formula  symmetry  case  functional  remark  result  lab value
hexagonal Ti3C2Si  P63/mmc, No. 194  Ge-for-C substitution, 1 out of 16  r2SCAN+D3(BJ)-ATM  -  electronic density of states near the Fermi level (within about 0.4 eV) 0.312 states/eV per atom  -
VZn2Ga  P4/mmm  neutral Zn-on-V antisite, 32-atom cell, from the pure elements  DFT-r2SCAN  -  formation energy E_f 1.93 eV  -
hexagonal ordered ScP0.5As0.5  P63/mmc, No. 194  neutral P-site vacancy, 32 atoms/cell  DFT-r2SCAN  -  electronic density of states near the Fermi level (within about 0.4 eV) 0.260 states/eV per atom  -
MgLaRhSi2  I-4m2  (100) surface, 4.1 Å film  DFT-HSE06  -  E_vac − EF 2.93 eV  -
tetragonal Ti-Ag compound Ti2Ag  I4/mmm, No. 139  Y-for-Ti substitution, 1 out of 18  DFT (LDA)  -  electronic density of states near the Fermi level (within about 0.4 eV) 0.811 states/eV per atom  -
rhombohedral SrInB2O6  R-3, No. 148  neutral Sr-site vacancy, 40-atom supercell, referenced to the pure elements  MACE-MPA-0 (machine-learned potential)  -  formation energy E_f 10.13 eV  -
tetragonal magnesium germanium nitride  I-42d, No. 122  (110) face, 6.6-Å-thick slab  DFT (LDA)  -  surface energy γ 2.12 J m-2  -
hexagonal Y-Ag-Al compound YAgAl  P-6m2, No. 187  (11-20) face, 6.9-Å-thick slab  DFT-r2SCAN  -  mean nearest-neighbour distance 2.802 Å; shortest interatomic distance 2.647 Å  -
MgPtAgGa  F-43m  (110) surface, 11.1 Å film  DFT-HSE06  doubtful: it includes the strain energy of another functional's geometry  surface energy γ 0.89 J m-2  -
hexagonal Ti4AlC2S  P-6m2, No. 187  (11-20) face, 4.7-Å-thick slab  DFT (LDA)  -  E_vac − EF 4.06 eV  -
L12 PdCu3  -  (311) face, 4.4-Å-thick slab  DFT-HSE06  -  theoretical electronic band gap 0.00 eV  bulk PdCu3 (Fm-3m): band gap 0 eV (a metal, no gap)
TiV2Se6 (titanium vanadium selenide)  -  neutral Ti-on-vanadium antisite in a sheet, 27-atom supercell, referenced to the pure elements  SevenNet-0 (machine-learned potential)  -  formation energy E_f -1.36 eV  -
tetragonal HfTaN (hafnium tantalum nitride)  P4/nmm, No. 129  (100) face, 6.5-Å-thick slab  r2SCAN+D3(BJ)+SOC  doubtful: it includes the strain energy of another functional's geometry  surface energy γ 3.05 J m-2  -
orthorhombic SnSi3C2Ge2  Fmm2, No. 42  (110) face, 9.8-Å-thick slab  DFT-HSE06  -  theoretical electronic band gap 0.42 eV  -
hexagonal BaPd2Ge (barium palladium germanide)  P63/mmc, No. 194  neutral Pd-on-Ge antisite, 32-atom supercell, referenced to the pure elements  PET-OMat-S (machine-learned potential)  -  formation energy E_f 0.75 eV  -
monoclinic Fe-Co-Pt-Ni compound Fe3Co2Pt3Ni4  Pm, No. 6  -  DFT-PBEsol  -  electronic density of states near the Fermi level (within about 0.4 eV) 0.858 states/eV per atom; spin polarization around the Fermi energy -43.94 %; maximum spin magnetic moment on a single atom 2.916 Bohr magnetons  -